clean Si(111)-2×2 with adatoms, band of the Si-Si stretch of SiH3 bonded to Si (mixed with the motion of the slab's own bonds; 2 modes per cell) at the reacting site after the step Si2H6(g) → SiH3* + SiH3* (at an adatom and the nearest rest atom (bare Si and bare Si)), 1.5 nm² supercell / r2SCAN+rVV10 (remark: the product may have lower forms; less sure, as it couples to atoms that were held) / assigned motion's contribution to the vibrational band 71 %
clean Ru(0001), band of the bend of CH bonded to two C and Ru (mixed with the C-C stretch of CH bonded to two C and Ru; the highest in wavenumber of 7 such; one mode per cell) at the reacting site after the step aniline → NHPh* + H* (aniline dissociates at a bond to H), 1.0 nm² supercell / r2SCAN+rVV10 (remark: the product may have lower forms) / assigned motion's contribution to the vibrational band 59 %
α-cristobalite SiO2(101) with 4.9 single silanols per nm², band of the twist of CH2 bonded to C and N (mixed with the wag of CH2 bonded to C and N; the higher in wavenumber of 2 such; 2 modes per cell) at the reacting site after the step O-H* + Hf(NEtMe)4 → O-Hf(NEtMe)3* + HNEtMe, 1.6 nm² cell / r2SCAN+rVV10 (remark: the product may have lower forms) / assigned motion's contribution to the vibrational band 54 %
hydroxylated alpha-Al₂O₃ (0001) carrying 15.3 × 10¹⁴ bridging OH/cm², band of the bend of OH bonded to two Al (the 3rd highest in wavenumber of 4 such; 4 modes per cell) at the reacting site after the step O-H* + O-MoF5* → (O)2MoF4* + HF (earlier: MoF6 binds at O-H and loses F as HF), 1.4 nm² supercell / r2SCAN+rVV10 (remark: the product may have lower forms) / assigned motion's contribution to the vibrational band 72 %
bare AlN(10-10), band of the umbrella of CH3 bonded to Si (mixed with the umbrella of CH3 bonded to Al and Si; 2 modes per cell) at the reacting site after the step SiMe3(NMe2) → SiMe3* + NMe2*, 0.9 nm² supercell / r2SCAN+rVV10 (remark: the product may have lower forms) / assigned motion's contribution to the vibrational band 58 %
bare monoclinic HfO2(-111), band of the rock of CH3 bonded to Si (mixed with the antisymmetric Si-C stretch of CH3 bonded to Si; the 3rd highest in wavenumber of 3 such; 3 modes per cell) at the reacting site after the step SiMe3(NMe2) → SiMe3* + NMe2*, 1.3 nm² cell / r2SCAN+rVV10 (remark: the product may have lower forms) / assigned motion's contribution to the vibrational band 67 %
bare β-Si3N4(0001), band of the rock of CH3 bonded to N (mixed with the rock of CH3 bonded to C; the 3rd highest in wavenumber of 3 such; 3 modes per cell) at the reacting site after the step Hf(NEtMe)4 → Hf(NEtMe)3* + NEtMe*, 1.5 nm² cell / r2SCAN+rVV10 (remark: the product may have lower forms) / assigned motion's contribution to the vibrational band 34 %